{"formula": "monoclinic HfO2", "sg": "P21/c", "case": "interstitial Co, charge +3, spin 1, about Ci symmetry, nucleus: O with 1 Co at 1.82 Å and 3 Hf at 2.18 to 2.24 Å, 1.82 Å from the atom with the most spin, mean of 2 alike", "xc": "PBEsol on HSE06 geometries", "remark": "another electronic state than HSE06's", "isotropic ¹⁷O hyperfine coupling a [MHz]": -2.50, "axial ¹⁷O hyperfine coupling b (A∥ = a + 2b) [MHz]": -5.41, "quadrupole coupling eQVzz/h of ¹⁷O [MHz]": -4.14, "net spin on the atom (in its Voronoi cell) [electrons]": 0.059}
{"formula": "tetragonal SrTiO₃", "sg": "I4/mcm, tetragonal", "case": "vacancy on the Ti sublattice, charge -3, spin 1/2, about C1 symmetry, nucleus: O with 2 Ti at 1.97 to 2.07 Å and 3 Sr at 2.70 to 2.80 Å, 2.33 Å from the atom with the most spin", "xc": "DFT-HSE06", "remark": "this charge is never the stable one; some of the distortion may be the host's own", "isotropic ¹⁷O hyperfine coupling a [MHz]": -49.3, "axial ¹⁷O hyperfine coupling b (A∥ = a + 2b) [MHz]": -44.1, "quadrupole coupling eQVzz/h of ¹⁷O [MHz]": -4.10, "field-gradient asymmetry η": 0.45, "net spin on the atom (in its Voronoi cell) [electrons]": 0.271, "net s spin on the atom (in its PAW sphere) [electrons]": 0.008}
{"formula": "alpha-Al₂O₃", "case": "As dopant on an Al site, charge -3, spin 1/2, about C1 symmetry, nucleus: O with 3 Al at 1.77 to 1.84 Å, 2.35 Å from the atom with the most spin", "xc": "PBEsol on HSE06 geometries", "remark": "this charge is never the stable one", "isotropic ¹⁷O hyperfine coupling a [MHz]": -93.2, "axial ¹⁷O hyperfine coupling b (A∥ = a + 2b) [MHz]": -15.6, "quadrupole coupling eQVzz/h of ¹⁷O [MHz]": 3.06, "net spin on the atom (in its Voronoi cell) [electrons]": 0.106}
{"formula": "beta-Ga2O3", "sg": "C2/m", "case": "Mg on Ga's site, charge +1, spin 1, on the Ga site with 6 O at a mean 2.00 Å, about C1 symmetry, nucleus: O with 2 Ga at 1.90 Å and 1 Mg at 2.07 Å, 3.0 Å from the atom with the most spin", "xc": "DD-PBE0 on HSE06 geometries", "isotropic ¹⁷O hyperfine coupling a [MHz]": -37.2, "axial ¹⁷O hyperfine coupling b (A∥ = a + 2b) [MHz]": -45.4, "quadrupole coupling eQVzz/h of ¹⁷O [MHz]": -6.93, "net spin on the atom (in its Voronoi cell) [electrons]": 0.574}